DFT results

When monoclinic MgNa₄O₆W (space group C2/c) (element: Na) is calculated with r²SCAN+rVV10, the binding energy of the most weakly bound Na atom is 4.36 eV, the deinsertion voltage for the most easily removed sodium atom is 4.36 V, the decrease in cell volume on removing the least strongly bound Na atom is -4.6 Å3 and the change in total magnetization of the cell upon extraction of one sodium atom is 1 μ_B.